tetragonal (P42/nmc) HfO2 with S on 1.56% of the anion sites, stress-free, Hf32O63S cell by r²SCAN+rVV10 (remark: the tetragonal cell is distorted, and is tetragonal only on average; the cell is held, and may deform if free) → average dynamical charge of Hf, Born (transverse) 5.20 e, average dynamical charge of O, Born (transverse) -2.61 e, average dynamical charge of S, Born (transverse) -1.88 e